Q: What does HSE06@PBE give for InGa3Al2N6 [Pm] (+2% uniaxial strain along [010])?
A: The theoretical minimum direct energy gap is 2.712 eV.

Q: What does PBE give for cubic Co7Si6Ti4 [Im-3m] (remark: doubtful: it includes the strain energy of another functional's geometry)?
A: The formation energy per atom is -0.68 eV per atom.

Task: estimate the vdW-DF-cx result for TlSe-type In0.5Ga0.5Te (remark: doubtful: it includes the strain energy of another functional's geometry).
Answer: E − E(P3m1) -22.73 meV/atom

Q: What does PBEsol give for ScInN2 [R-3m]?
A: The theoretical Eg is 1.84 eV.

Task: estimate the PBE result for tetragonal ordered Ta0.5Nb0.5Co3 [P4/mmm].
Answer: length of lattice vector a 3.637 angstrom, c 7.274 angstrom, mass per unit volume 10.83 g cm⁻³ and mean NN distance 2.570 angstrom

Q: What does optB88-vdW give for KH [Fm-3m]?
A: The theoretical minimum direct energy gap is 3.526 eV.

Task: estimate the PBE result for tetragonal ScSiY [I4/mmm].
Answer: formation energy per atom -0.67 eV per atom

Task: estimate the vdW-DF result for orthorhombic HfMgO5Ti [Amm2] (remark: doubtful: it includes the strain energy of another functional's geometry).
Answer: formation energy per atom -3.36 eV per atom

Q: What does revPBE give for monoclinic HfN4Nb3 [C2/c]?
A: The mean density of states in a window of roughly ±0.4 eV centred on EF is 0.307 states/eV per atom.

Q: What does PBE+D3(BJ) give for PtHgSb3 [I4mm]?
A: The mass per unit volume is 10.98 g cm⁻³, the mean NN distance is 2.848 angstrom, the length of lattice vector a is 3.789 angstrom, the c is 16.03 angstrom and the average distance from the Hg site to its 9 nearest neighbors is 3.045 angstrom.

Task: estimate the LDA result for trigonal AlGaIn4N6 [P3m1] (-1% uniaxial strain along [11-20]).
Answer: length of lattice vector a 3.374 angstrom, c 16.61 angstrom, mass per unit volume 6.536 g cm⁻³, mean NN distance 2.012 angstrom, shortest Al nearest-neighbour distance 1.857 angstrom and longest Al bond length in the first coordination shell 2.018 angstrom

Task: estimate the r2SCAN result for cubic IrSiV [F-43m] (remark: doubtful).
Answer: directional harmonic mean hole mass ⟨1/mh*⟩⁻¹ 0.854 m0